Calculated properties

We ran HSE06 ΔSCF on r2SCAN+rVV10 geometries on an O atom (bonded to O and Al of the surface) of reacted atomic O (turned into HO2 (with OH from the slab, on Al)) on a-Al$_2$O$_3$ (7.2 OH/nm²) (adsorbed at a surface density of 0.90 × 10¹⁴ per cm²) (remark: one small patch, and a learned potential made the glass; the surface is metastable, as it has a lower form; other products may be lower; less sure, as electrons probably drifted into a level that the hole pulls down) and found that its O 1s core-level binding energy (CLBE, from the surface's pre-adsorption vacuum level, aligned to one measured peak) is 537.39 eV and its XPS chemical shift of O 1s from the substrate component is 1.39 eV.
We ran HSE06 ΔSCF on r2SCAN+rVV10 geometries on an O atom (bonded to H and C, and to Si of the surface) of intact adsorbed iPrOH on dehydrated amorphous SiO$_2$ with strained, exposed Si sites and 1.4 free OH/nm² (adsorbed at a surface density of 0.69 × 10¹⁴ per cm²) (remark: its lab check passed, but had no case like this; one small patch, and a learned potential made the glass; the surface is metastable, as it has a lower form; at best metastable, as a reacted form is lower) and found that its O 1s core-level binding energy (CLBE, from the surface's pre-adsorption vacuum level, aligned to one measured peak) is 541.07 eV and its XPS chemical shift of O 1s from the substrate component is 2.91 eV.
When an O atom (in C4H11OSi; bonded to C and Si) of reacted SiMe3(OEt) (split into C4H11OSi (on Ru) and CH3 (on Ru)) on bare Ru(0001) (coverage 0.99 per nm²) is calculated with PBEsol ΔSCF on r2SCAN+rVV10 geometries (remark: its lab check passed, but had no case like this; other products may be lower), the O 1s core-level binding energy (CLBE, Fermi-level reference, aligned to one measured peak) is 531.36 eV.
When an O atom (bonded to H and C, and to 2 Ta of the surface) of intact adsorbed MeOH on clean (110) surface of tantalum (adsorbed at a surface density of 0.81 × 10¹⁴ per cm²) is calculated with PBEsol ΔSCF on r2SCAN+rVV10 geometries (remark: at best metastable, as a reacted form is lower), the O 1s core-level binding energy (CLBE, Fermi-level reference, aligned to one measured peak) is 533.87 eV.
When a surface O atom (bonded to H and 2 Hf; donating an H bond to O; 0.7 Å below the surface's top heavy atom; one of 4 alike) of hydroxylated (001) surface of monoclinic HfO$_2$ with 7.6 bridging OH groups per nm² is calculated with HSE06 ΔSCF on r2SCAN+rVV10 geometries (remark: its lab check passed, but had no case like this), the E$_B$(O 1s) (E$_{vac}$ = 0, calibrated to one experimental line) is 536.59 eV and the XPS chemical shift of O 1s from the substrate component is 1.28 eV.
We ran PBEsol ΔSCF on r2SCAN+rVV10 geometries on a surface O atom (bonded to H and Si, and to Hf of the adsorbate; donating an H bond to O; level with the adsorbate-free surface's top heavy atom) beside intact adsorbed HfBr4 on Si(100)-(2×1), with one OH and one H on each dimer, and every OH on the same side of the row (coverage 0.85 per nm²) (remark: its lab check passed, but had no case like this) and found that its O 1s core-level binding energy (CLBE, from the surface's pre-adsorption vacuum level, aligned to one measured peak) is 537.14 eV.
When an O atom (bonded to C; one of 3 alike) of gaseous tricarbonyl(2,3-dimethylbutadiene)ruthenium (Ru(dmbd)(CO)3) (free molecule) is calculated with HSE06 ΔSCF on r2SCAN+rVV10 geometries (remark: its lab check passed, but lacked some of these elements), the E$_B$(O 1s) (E$_{vac}$ = 0, calibrated to one experimental line) is 539.25 eV and the O 1s XPS peak shift in binding energy, referenced to O with 2 bonded H neighbours in H$_2$O vapour is -0.65 eV.
When a surface O atom (bonded to Ir, and to C of the adsorbate; 0.8 Å above the adsorbate-free surface's top heavy atom) beside intact adsorbed aniline on Ir(111) surface with a 1/4 ML (2×2) oxygen overlayer in fcc hollow sites (adsorbed at a surface density of 0.98 × 10¹⁴ per cm²) is calculated with r2SCAN ΔSCF on r2SCAN+rVV10 geometries (remark: its lab check passed, but had no case like this; a bond of the surface opens), the O 1s core-level binding energy (CLBE, Fermi-level reference, aligned to one measured peak) is 529.67 eV.
We ran LAK ΔSCF on r2SCAN geometries on an O atom (bonded to 4 Zr at 2.05 to 2.50 Å; 4.4 Å into the amorphous ZrO2 from the electrode's outer plane) in a stack of amorphous ZrO$_2$ capacitor with TiN(001) electrodes (remark: atoms' shifts narrowly missed their lab check; one small model of the interface; the stack has a lower, rebuilt form; the oxide's binding energies are probably too high) and found that its O 1s core-electron binding energy (CEBE) from the Fermi level, with one-line calibration to experiment is 530.49 eV.
When an O atom (bonded to O, and to Al of the surface; one of 2 alike) of intact adsorbed O3 on clean (111) surface of aluminum (adsorbed at a surface density of 0.91 × 10¹⁴ per cm²) is calculated with PBEsol ΔSCF on r2SCAN+rVV10 geometries (remark: its lab check passed, but had no case like this; at best metastable, as a reacted form is lower), the O 1s core-level binding energy (CLBE, Fermi-level reference, aligned to one measured peak) is 530.87 eV.
We ran PBEsol ΔSCF on HSE06 geometries on the mean line of the regular O atoms inside the amorphous SiO2 in a stack of SiO$_2$/Si(001) under 1.5% biaxial compressive strain (remark: one small model of the interface) and found that its E$_{VBM}$(Si) − E$_{CL}$(O 1s), calibrated to one experimental line is 532.91 eV.
We ran PBEsol ΔSCF on r2SCAN+rVV10 geometries on a surface O atom (bonded to H and 5 Mg; donating an H bond to S; 0.1 Å above the adsorbate-free surface's top heavy atom) beside reacted H2S (split into SH (on Mg) and H (on O)) on bare MgO(100) (coverage 0.71 per nm²) (remark: its lab check passed, but had no case like this; other products may be lower) and found that its O 1s core-level binding energy (CLBE, from the surface's pre-adsorption vacuum level, aligned to one measured peak) is 535.69 eV and its XPS chemical shift of O 1s from the substrate component is 1.65 eV.
When an O atom (bonded to 1 Al at 1.86 Å and 2 Hf at 2.07 to 2.09 Å; bonded to the added Al; 1.9 Å into the amorphous HfO2 from the electrode's outer plane) at Al on Ti's site (in the electrode's outer plane against the amorphous HfO2) in a stack of amorphous HfO2 and amorphous SiO2 between TiN(001) electrodes with 1.7 more O per nm² is calculated with LAK ΔSCF on r2SCAN geometries (remark: atoms' shifts narrowly missed their lab check; one small model of the interface; the oxide's binding energies are probably too high), the O 1s core-electron binding energy (CEBE) from the Fermi level, with one-line calibration to experiment is 530.80 eV.
When a surface O atom (bonded to 3 Zr, and to Si of the adsorbate; 0.7 Å below the adsorbate-free surface's top heavy atom) beside reacted SiH2Cl2 (split into SiH2 (on O) and 2 × Cl (on Zr)) on hydroxylated (-111) surface of monoclinic ZrO$_2$ with 4.5 bridging OH groups per nm² (adsorbed at a surface density of 0.75 × 10¹⁴ per cm²) is calculated with r2SCAN ΔSCF on r2SCAN+rVV10 geometries (remark: its lab check passed, but had no case like this; other products may be lower), the O 1s core-level binding energy (CLBE, from the surface's pre-adsorption vacuum level, aligned to one measured peak) is 535.69 eV, the XPS chemical shift of O 1s from the substrate component is 1.02 eV, the initial-state term of ΔE$_B$(O 1s) relative to the substrate line is 0.48 eV and the core-hole screening contribution to the O 1s BE shift relative to the substrate signal is 0.54 eV.
When a surface O atom (bonded to 3 Mo, and to Ti of the adsorbate; 0.2 Å above the adsorbate-free surface's top heavy atom; one of 2 alike) beside the adsorbed product of the step TiCl4 → TiCl3* + Cl* on Mo(110)-(2×1)-O (θ = 1/2, 3-fold hollow sites) (adsorbed at a surface density of 0.89 × 10¹⁴ per cm²) is calculated with RPBE ΔSCF on r2SCAN+rVV10 geometries (remark: its lab check passed, but had no case like this; the product may have lower forms), the O 1s core-level binding energy (CLBE, Fermi-level reference, aligned to one measured peak) is 530.92 eV.
When the mean line of the regular O atoms inside the amorphous La2O3 in a stack of amorphous La$_2$O$_3$ on an amorphous SiO$_2$ substrate is calculated with HSE06 ΔSCF (remark: one small model of the interface), the XPS binding energy of O 1s from the valence-band edge of amorphous La$_2$O$_3$, with single-line calibration to experiment is 526.63 eV.
When a surface O atom (bonded to H and 2 Zn; accepting an H bond from O; 0.1 Å above the adsorbate-free surface's top heavy atom) beside reacted HF (split into F (on Zn) and H (on O)) on hydroxylated (0001) surface of wurtzite ZnO with 5.6 bridging OH groups per nm² (adsorbed at a surface density of 0.92 × 10¹⁴ per cm²) is calculated with PBEsol ΔSCF on r2SCAN+rVV10 geometries (remark: its lab check passed, but had no case like this; the slab has an unscreened polarization field; the slab's own field lowers the top's lines by roughly 0.2 eV against the substrate's; other products may be lower), the O 1s core-level binding energy (CLBE, from the surface's pre-adsorption vacuum level, aligned to one measured peak) is 534.80 eV and the XPS chemical shift of O 1s from the substrate component is 1.27 eV.
When a surface O atom (bonded to 2 Ga, and to Ga of the adsorbate; 1.7 Å below the adsorbate-free surface's top heavy atom) beside the adsorbed product of the step O-H* + GaMe3 → O-GaMe2* + CH4 on hydroxylated β-Ga2O3(010), with 5.8 terminal OH and 5.8 bridging OH per nm² (coverage 0.73 per nm²) is calculated with r2SCAN ΔSCF on r2SCAN+rVV10 geometries (remark: its lab check passed, but had no case like this; the product may have lower forms), the O 1s core-level binding energy (CLBE, from the surface's pre-adsorption vacuum level, aligned to one measured peak) is 535.96 eV, the XPS chemical shift of O 1s from the substrate component is 0.22 eV, the initial-state term of ΔE$_B$(O 1s) relative to the substrate line is 0.23 eV and the core-hole screening contribution to the O 1s BE shift relative to the substrate signal is -0.01 eV.